DFT results

With HSE06, we obtain for alpha-GeTe in R3m a calculated least direct gap of 0.96 eV.
With r²SCAN+U+rVV10, we obtain for FeF4 in R-3 a calculated least direct gap of 1.93 eV.
Calculations on Rb2Sr2U2O9 in P-3m1 with r²SCANh yield a calculated least direct gap of 3.33 eV, a calculated band gap with spin-orbit coupling of 2.73 eV, a density of 6.32 g/cm³ and an energy above competing phases of 70 meV/atom.
With HSEsol, we obtain for CsHgScTe3 in Cmcm a calculated least direct gap of 1.43 eV, a calculated band gap with spin-orbit coupling of 1.16 eV, a density of 6.12 g/cm³ and an energy above competing phases of 0 meV/atom.
Calculations on NiHfTa2O8 in Cm with PBE yield a calculated least direct gap of 1.07 eV.
With HSE06, we obtain for Cu2MoO4 in C2/c a calculated least direct gap of 2.04 eV.
With HSE06, we obtain for K3TaS4 in I-43m a calculated least direct gap of 3.51 eV, a density of 2.96 g/cm³ and an energy above competing phases of 35 meV/atom.
Calculations on Li2CaHfO4 in P2/c with HSE06 yield a calculated least direct gap of 6.43 eV.